DFT results

CsSc(SeO3)2 (P63, No. 173) by r2SCAN+rVV10 -> density 4.24 g/cm³, energy above competing phases 11 meV/atom, cohesive energy 4.68 eV/atom
Zr3Te2 (I4/mmm, No. 139) by r²SCAN -> density 6.61 g/cm³, energy above competing phases 29 meV/atom, cohesive energy 5.17 eV/atom, states at Fermi level 0.37 per eV per atom
La7Bi3N2 (I4/mmm, No. 139) by r2SCAN+rVV10 -> density 7.88 g/cm³, energy above competing phases 39 meV/atom, cohesive energy 5.11 eV/atom, states at Fermi level 0.82 per eV per atom
ordered W0.25Mo0.75 (Fm-3m, No. 225) by DFT-LDA -> density 12.92 g/cm³, energy above competing phases 2 meV/atom, states at Fermi level 0.60 per eV per atom
HfAgGa (P-6m2, No. 187) by r²SCAN -> density 11.06 g/cm³, energy above competing phases 139 meV/atom, cohesive energy 4.29 eV/atom, states at Fermi level 0.47 per eV per atom
Sr2Sn (Pnma) by r²SCAN -> density 4.25 g/cm³, energy above competing phases -65 meV/atom, cohesive energy 3.04 eV/atom [observed: density = 4.29 g/cm³ (NiSiTi type, X-ray diffraction)]
Bi3SbS6 (P21/m) by r2SCAN+rVV10 -> density 6.02 g/cm³, energy above competing phases 31 meV/atom, cohesive energy 3.26 eV/atom
Ho2O2S (P-3m1, No. 164) by r²SCAN -> density 8.16 g/cm³, energy above competing phases -112 meV/atom [observed: density = 8.02 g/cm³ (X-ray)]
LiTa11Si24 (C2, No. 5) by r²SCAN -> density 8.57 g/cm³, energy above competing phases 40 meV/atom, cohesive energy 5.98 eV/atom, states at Fermi level 0.25 per eV per atom
Re7Co3 (P21) by r²SCAN -> density 18.32 g/cm³, energy above competing phases 60 meV/atom, cohesive energy 6.65 eV/atom, states at Fermi level 0.79 per eV per atom
ScPd4Au4 (I4/mmm, No. 139) by r²SCAN -> density 14.17 g/cm³, energy above competing phases 7 meV/atom, cohesive energy 4.25 eV/atom, states at Fermi level 0.33 per eV per atom
LaAgOS (P4/nmm, No. 129) by r2SCAN+rVV10 -> density 6.62 g/cm³, energy above competing phases -28 meV/atom, cohesive energy 5.59 eV/atom [observed: density = 6.3 g/cm³ (directly measured, not from X-ray cell, measured density)]
Hf4NbC4 (I4/m) by r²SCAN -> density 11.64 g/cm³, energy above competing phases 70 meV/atom, cohesive energy 7.83 eV/atom, states at Fermi level 0.46 per eV per atom
GeSiTe3 (P-31m, No. 162) by r²SCAN -> density 5.31 g/cm³, energy above competing phases 29 meV/atom, cohesive energy 3.14 eV/atom, states at Fermi level 0.48 per eV per atom
AgInS2 (P3m1, No. 156) by r²SCAN -> density 5.49 g/cm³, energy above competing phases 31 meV/atom, cohesive energy 3.33 eV/atom [observed: AgInS2 (chalcopyrite, I-42d): density = 4.97 g/cm³]
PmAg4Cd (F-43m) by r²SCAN -> density 9.38 g/cm³, energy above competing phases -13 meV/atom, states at Fermi level 0.48 per eV per atom
BaSr2O3 (Immm, No. 71) by r2SCAN+rVV10 -> density 5.45 g/cm³, energy above competing phases 24 meV/atom, cohesive energy 5.39 eV/atom
NbAuAl2 (P4/mmm, No. 123) by r²SCAN -> density 8.75 g/cm³, energy above competing phases 178 meV/atom, cohesive energy 4.57 eV/atom, states at Fermi level 0.34 per eV per atom
KLiZnS2 (I-4m2) by r²SCAN -> density 2.84 g/cm³, energy above competing phases -30 meV/atom, cohesive energy 3.28 eV/atom
Gd(SO4)F (P21/c, No. 14) by r²SCAN -> density 5.26 g/cm³, energy above competing phases 22 meV/atom, cohesive energy 5.43 eV/atom
SrCu6Si2 (P4/mmm, No. 123) by r²SCAN -> density 6.58 g/cm³, energy above competing phases 42 meV/atom, cohesive energy 4.01 eV/atom, states at Fermi level 0.29 per eV per atom
K2ZnGeTe4 (I-42m, No. 121) by r2SCAN+rVV10 -> density 4.81 g/cm³, energy above competing phases -15 meV/atom, cohesive energy 2.92 eV/atom
L12 PdCu3 (Pm-3m) by r²SCAN -> density 9.91 g/cm³, energy above competing phases -10 meV/atom, states at Fermi level 0.37 per eV per atom
Cs2TeSe4 (C2/m) by r2SCAN+rVV10 -> density 4.79 g/cm³, energy above competing phases -15 meV/atom, cohesive energy 2.90 eV/atom
LiMn6Ge6 (P6/mmm) by r²SCAN -> density 6.93 g/cm³, energy above competing phases 31 meV/atom, cohesive energy 3.56 eV/atom, states at Fermi level 0.26 per eV per atom
Cu2CdGeTe2Se2 (C2, No. 5) by r2SCAN+rVV10 -> density 5.93 g/cm³, energy above competing phases 21 meV/atom, cohesive energy 3.30 eV/atom
NbO2 (P21/c) by r²SCAN -> density 5.90 g/cm³, cohesive energy 6.83 eV/atom [observed: NbO2 (I41/a): density = 5.9 g/cm³ (single crystal, 293 K); NbO2 (tetragonal, I41/a): cohesive energy = 6.9272 eV per atom (0 K)]
Bi8In3Nb4PO28 (P2/m) by HSE -> density 8.01 g/cm³, energy above competing phases 165 meV/atom
MgSn2Sb2 (Cmc21) by r2SCAN+rVV10 -> density 5.89 g/cm³, energy above competing phases 140 meV/atom, cohesive energy 2.90 eV/atom, states at Fermi level 0.21 per eV per atom
monoclinic Ag2Mo2O7 by r²SCAN -> density 5.82 g/cm³, energy above competing phases -2 meV/atom, cohesive energy 4.95 eV/atom
TaV2C2 (R3m, No. 160), non-spin-polarized by r²SCAN -> density 9.21 g/cm³, cohesive energy 7.06 eV/atom, states at Fermi level 0.507 per eV per atom
CaEuN2 (C2/m) by r2SCAN+rVV10 -> density 5.55 g/cm³, energy above competing phases 30 meV/atom, cohesive energy 4.57 eV/atom, states at Fermi level 0.57 per eV per atom